First-principles data

## amorphous indium-gallium oxide (3:1 In:Ga), In atom (bonded to 6 O; 3.92 Å from the defect) at an O vacancy holding one H (charge +1; as H on metal; the missing O was bonded to 1 In and 2 Ga; nearest metals Ga at 1.8 Å, Ga at 2.2 Å, In at 2.3 Å, In at 3.2 Å and Ga at 3.2 Å)
LAK on r2SCAN geometries results
remark: such values missed their lab check, which had only other elements; a learned potential made the glass; the sign means little, as η is near 1
¹¹⁵In nuclear quadrupole coupling constant (C_Q): -177 MHz

## a shorted capacitor of tetragonal (P4mm) KNbO3 (001) between TiC(001) electrodes, 16 cation planes thick, ending in NbO2 below and KO above, rock-salt TiC strained to fit the film, abrupt single-domain model, polarized away from the top interface
r2SCAN+rVV10 results
remark: the same calculation in HSE06 missed its lab check; the electrode is strained by up to 8.1%; sensitive to the k-mesh; carriers spilled into the film in r2SCAN+rVV10, so barriers and fields reflect a pinned band edge, not the interface
n-type Schottky barrier with polarisation pointing away from the interface: 0.19 eV
φBn at the interface where P points from the film into the electrode: -0.48 eV
hole barrier Φh at the interface with negative bound polarization charge: 1.78 eV
depth of the valence-band maximum below the electrode Fermi level (P toward the interface): 2.45 eV